BMg2O5Rh in Pbam, no. 55 by r²SCAN -> C11 316 GPa, C12 108 GPa, C13 111 GPa, C22 409 GPa, C23 73.5 GPa, C33 284 GPa